Calculated properties

Crystal, Symmetry, Case, Theory, Result
AlBaLaO4, No. 19, "(011) face, terminated by half a layer of O, with O beneath", r2SCAN meta-GGA, outer atoms move out from slab middle (O) -0.32 Å
CuLa3, No. 63, "(021) face, La-terminated, with LaCu beneath", r2SCAN meta-GGA, outer atoms move out from slab middle (La) -0.67 Å